Calculated properties

At the r2SCANh level, gadolinium copper oxide (Gd3CuO6) [P-1] shows a computed minimum direct energy gap of 2.20 eV, a computed band gap with SOC of 1.87 eV, a crystal density of 7.88 g/cc and an energy relative to the most stable decomposition products of 24 meV/atom.